Simulation summary

According to DFT-PBE, GaAlN2 (P3m1) (+2.25% biaxial strain in the (0001) plane, other dimensions held) has a static dielectric constant ε0 of 10.3.
At the MACE-MPA-0 (machine-learned potential) level, Cu7InO4 (#12) shows a Voigt–Reuss–Hill shear modulus of 8.01 GPa, an E_VRH of 23.10 GPa, a ν_VRH of 0.441, a vL (polycrystal) of 3.574 km/s, a polycrystalline transverse sound velocity of 1.158 km/s and a Debye temperature derived from elastic moduli of 161.2 K.
According to DFT-PBEsol, M'-O4TaY (+1.5% biaxial strain in the (100) plane) has a directionally averaged hole effective mass (harmonic mean) of 1.868 mₑ, a strain energy of 4.213 meV/atom and a mean biaxial stress (tension positive) of 3.863 GPa.
According to DFT-r2SCAN, TiNbO4 (P-4m2) has a N(E) within ~0.2 eV of EF of 0.557 states/eV per atom, a near-EF spin polarization of 97.13 % and a maximum site-projected spin moment of 0.421 μ_B.